Simulation summary

With ωB97M-V//ωB97X-D3(BJ), we obtain for the gas-phase dissociation GeCl2(PMe3)⁺ → GeCl(PMe3)⁺ + Cl (remark: not checked against measurements) a 0 K dissociation energy of 2.23 eV.
With HSE06 on r2SCAN+rVV10 geometries, we obtain for Ti(Zr) substitutional point defect at the 180° domain wall with (010) wall plane in FE orthorhombic Pca2_1 ZrO₂ (unflipped tetragonal distortion, zero polar-layer shift across the wall, q = 0, defect at x = 0, y = 0, z = 0 of the nonpolar parent cell, areal density 1/(54 Å²) on the wall, wall migration with oxygen remaining in the same tetrahedral hole) (remark: not checked against measurements) an Ea for domain-wall motion past the defect (overall, easy direction) of 0.262 eV, an overall activation energy for the domain wall to cross the defect, harder direction of 0.265 eV and a ΔE‡ for motion of the undefected domain wall, same area of wall of 0.041 eV.
Calculations on reacted CoCp(CO)2 (split into C6H5CoO (on Ru) and CO (on Ru)) on bare Ru(0001) slab (coverage 0.99 × 10¹⁴ cm⁻²) with r2SCAN on r2SCAN+rVV10 geometries (remark: other products may be lower) yield a work function of the adsorbate-covered surface of 4.55 eV.
With transition-state theory on rev-vdW-DF2//r2SCAN+rVV10, we obtain for the reaction HfCpCl3 → Hf(C5H5)Cl2* + Cl* (HfCpCl3 = trichloro(cyclopentadienyl)hafnium) on hydroxylated monoclinic ZrO₂ (1̄11) surface with a bridging OH density of 4.5 nm⁻² (10 Pa gas pressure, 1.33 nm² cell) (remark: this method missed its lab check on sticking probabilities; includes a rearrangement of the surface; the product can fall back, so it assumes a further step that takes 1 s) a log10 of the site-normalized net reaction rate in s⁻¹ at 150 °C, with competing channels neglected of 1.6, a log10 of the site-normalized net reaction rate in s⁻¹ at 250 °C, with competing channels neglected of 1.2, a log10 of the site-normalized net reaction rate in s⁻¹ at 350 °C, with competing channels neglected of 0.9 and a log10 of the site-normalized net reaction rate in s⁻¹ at 450 °C, with competing channels neglected of 0.7.
With ωB97M-V//ωB97X-D3(BJ), we obtain for gaseous AlCl2(NC4H8) (name: dichloro(pyrrolidino)aluminium) (remark: not checked against measurements) an adiabatic ionization energy of 8.08 eV, an AEA of 0.60 eV and an E(neutral) − E(anion) at the anion's equilibrium geometry of 1.72 eV.
Calculations on Si-doped polar orthorhombic (Pca2_1) ZrO₂ with Si on 3.12% of the cation sites and uncompensated vacancies on 3.12% of the O sites (at zero stress, single quasirandom Zr₃₁SiO₆₂ supercell without domain walls, tensor axes: 1 long axis, 3 along P (P = 0 in fluorite)) with PBEsol (remark: not checked against measurements) yield a 33 component of the piezoelectric strain tensor d of -4.7 pm/V, a 31 component of the piezoelectric strain tensor d of -1.3 pm/V, a 32 component of the piezoelectric strain tensor d of -1.9 pm/V, a 15 component of the piezoelectric strain tensor d of -2.6 pm/V, a 24 component of the piezoelectric strain tensor d of 10.7 pm/V and an effective thin-film piezoelectric constant d33,f, clamped in plane, along c of -5.81 pm/V.
With r2SCAN+rVV10, we obtain for a surface Si atom (bonded to 3 Si and 4 Ti, and to Al of the adsorbate; 0.4 Å below the adsorbate-free surface's top heavy atom) beside intact adsorbed AlCl3 on clean C54-TiSi₂(001) (coverage 0.64 × 10¹⁴ cm⁻²) (remark: the thin slab distorts; the surface is metastable, as it has a lower form; at best metastable, as a reacted form is lower; a bond of the surface opens) a lower end of the Si–Si bond-length range of 2.34 Å, a maximum Si–Si bond length of 2.37 Å, a shortest Si–Ti bond of 2.53 Å, a longest Si–Ti bond of 2.96 Å and a surface–adsorbate Si–Al bond length of 2.56 Å.
Calculations on a free-standing (001) film of 6 cation layers cut from brookite (Pbca) TiO2 (indexed on a 9.2 × 5.4 × 5.1 Å cell, with 2 × (O added as a peroxide) on each face per 50 Å² cell) with r2SCAN+rVV10 (remark: not checked against measurements; the k-mesh can miss a band edge) yield an ionisation energy I measured to the upper of the slab's two vacuum levels of 6.87 eV, an E_vac − E_VBM at the surface with the lower E_vac of 6.78 eV, an electron affinity of the surface with the higher vacuum level of 4.97 eV, an electron affinity (EA) on the lower-vacuum-level side of 4.89 eV and a calculated band-gap energy (counting any surface states) of 1.89 eV.
Calculations on the gas-phase abstraction Mo(PhEt)2 + H → Mo(cyclo[C(CH2CH2)CHCHCHCHCH])(PhEt) + H2 (PhEt: ethylbenzene) with transition-state theory with Eckart tunneling on ωB97M-V//ωB97X-D3(BJ) (remark: not checked against measurements) yield a log10 of the ratio of reaction rate to collision rate at 100 °C in the high-pressure limit of -7.9, a log10 of the ratio of reaction rate to collision rate at 200 °C in the high-pressure limit of -6.8, a log10 of the ratio of reaction rate to collision rate at 300 °C in the high-pressure limit of -5.9 and a log10 of the ratio of reaction rate to collision rate at 400 °C in the high-pressure limit of -5.3.
Calculations on O diffusing outward at the Si-terminated (112) surface of MoSi₂ (tetragonal) (O areal density 1.2 nm⁻², from the energetically preferred site 2.15–4.3 Å below the surface to that in the top 2.15 Å) with RPBE on rescaled rev-vdW-DF2 geometries (remark: not checked against measurements) yield an overall energy barrier without zero-point correction of 0.24 eV.
With r2SCAN+rVV10, we obtain for Sn adatom on free-standing N-doped monovacancy graphene, with the 3 atoms around the C vacancy replaced by N (as adsorbed) a QB(Sn) of 1.28 e, a m_Hirshfeld(Sn) of 0.00 μB, a total spin magnetic moment of 0 μB and a nearest-neighbor Sn–N distance of 2.13 Å.
Calculations on Zr vacancy in ZrSi (space group Cmcm) with PBEsol (remark: the same calculation in r2SCAN missed its lab check on diffusion in compounds) yield an E_f,eff (300 °C, stoichiometric composition) of 2.44 eV.
Calculations on CoCp(CO)2 adsorbed on β-Si3N4(0001) with 6.0 NH2 and 6.0 NH per nm² (coverage 0.67 per nm², intact) with r2SCAN+rVV10 (remark: not checked against measurements) yield a ΔE_ads (negative means binding) of -0.57 eV.
Calculations on the gas-phase reaction ZnCl2(AsH3) → ZnCl2 + AsH3 with PBE0-D3(BJ) (remark: not checked against measurements) yield an enthalpy of bond dissociation at 298 K of 32.3 kJ/mol and an entropy of reaction at 298 K and 1 bar of 97 J/(mol K).
With r2SCAN-D4/SMD//B3LYP-D4 with no outer waters, we obtain for the aqueous half-reaction [MoO3Cl]⁻ + 2 H2O + H⁺ + e⁻ ⇌ [MoOCl(OH)3(H2O)]⁻ (remark: the same calculation in ωB97M-V/SMD missed its lab check; the method's mean absolute error on like measurements is 0.26 V) an E⁰ vs. standard hydrogen electrode of -0.42 V.
With transition-state theory on optB88-vdW//r2SCAN+rVV10, we obtain for the reaction O-H* + MoCl5 → O-MoCl4* + HCl at a full inhibitor layer of phenylphosphonic acid (bound by PhPO3H2 + OH* → PC6H6O3* + H2O; 3.4 per nm²) on amorphous SiO₂ with 4.1 OH/nm² (10 Pa gas pressure, 1.45 nm² cell) (remark: not checked against measurements; from a constrained structure, not a true saddle; one patch of a glass that a learned potential made; the final products' energy is unknown; the slab has a lower form; with estimated vibrations) a log10 of the site-normalized net reaction rate in s⁻¹ at 250 °C, with competing channels neglected of -35.8, a log10 of the site-normalized net reaction rate in s⁻¹ at 400 °C, with competing channels neglected of -28.0 and a log10 of the site-normalized net reaction rate in s⁻¹ at 550 °C, with competing channels neglected of -23.0.
Calculations on the gas-phase electron-impact dissociative ionization SnF₄(CO) + e⁻ → CO⁺ + SnF₄ + 2e⁻ with ωB97M-V//ωB97X-D3(BJ) (remark: not checked against measurements) yield a thermochemical onset at 0 K of 14.46 eV.
With r2SCAN+rVV10, we obtain for MoO₂Cl₂/Si(100)-p(2×2), clean surface with buckled dimers (coverage 0.85 × 10¹⁴ cm⁻², molecular state) (remark: this method missed its lab check; at best metastable, as a reacted form is lower in r2SCAN+rVV10) a ΔE_ads (negative means binding) of -3.08 eV.
With scalar-relativistic CCSD(T), we obtain for the Rh–Xe pair (neutral atoms, isolated) (pair energy minus the sum of the isolated-atom energies, lowest state found) (remark: not checked against measurements) an interatomic potential at 0.35 Å of 9064.5 eV, an interatomic potential at 0.4 Å of 6276.3 eV, an interatomic potential at 0.45 Å of 4546.8 eV, an interatomic potential at 0.5 Å of 3381.7 eV, an interatomic potential at 0.6 Å of 1925.1 eV and an interatomic potential at 0.7 Å of 1114.9 eV.
Calculations on CH₂CCH₂ adsorbed on the Ir (111) facet with rev-vdW-DF2 yield a ΔE_ZPE upon adsorption of 0.09 eV, a net atoms-in-molecules (AIM) charge of the adsorbate of -0.21 e, a work function change upon adsorption at one adsorbate per 1.03 nm² of -0.61 eV and a highest-frequency harmonic mode of the adsorbate of 3036 cm^-1.
Calculations on the reaction O-[C3H9Si]* + Hf(OtBu)4 → O-Hf(OtBu)3* + [C3H9Si]OtBu (Hf(OtBu)4 = tetrakis(tert-butoxo)hafnium) at a full inhibitor layer of (dimethylamino)trimethylsilane (bound by SiMe3(NMe2) + H* → SiC3H9* + C2H7N; 2.5 per nm²) on amorphous HfO2 with 6.7 OH per nm² (1.19 nm² cell, gas at 10 Pa) with transition-state theory on HSE06-D3(BJ)//r2SCAN+rVV10 (remark: not checked against measurements; crowded by its periodic images; one patch of a glass that a learned potential made; with estimated vibrations) yield a log10 of the forward rate constant from the adsorbed state (s⁻¹) at 250 °C of -12.6.
With r2SCAN+rVV10, we obtain for one Ne atom on free-standing monolayer 1H-MoS2 with one Mo vacancy (in its well within the opening) an out-of-plane distance from the sheet's midplane of 0.00 Å, a lateral offset from the center of the defect of 0.00 Å, a Bader effective charge of Ne of -0.10 e, a smallest separation between the guest neon and any sulfur atom of the host sheet of 2.66 Å, a guest-induced pore widening (mean lateral shift of the nearest atoms away from the guest) of 0.13 Å and a greatest distance by which a membrane atom is displaced of 0.20 Å.
Calculations on the transition structure for the gas-phase insertion reaction between SiCl₄ and SiF₂ to give SiCl₃SiClF₂ (singlet pathway) with ωB97X-D3(BJ) yield a Si-Cl distance (breaking bond) of 2.18 Å, a Mayer bond order for the Si-Cl bond being cleaved of 0.85, a r_Si–Si (bond being formed) of 2.49 Å, a Mayer bond index of the incipient Si–Si bond of 0.68, a Si-Cl distance (forming bond) of 2.44 Å and a Mayer bond order of the developing silicon–chlorine bond of 0.51.
Calculations on CH₃I* → CH₃* + I* on Al/Ni-terminated NiAl(110) with RPBE//rev-vdW-DF2 (remark: not checked against measurements) yield a ΔE_rxn (species adsorbed separately) of -0.69 eV.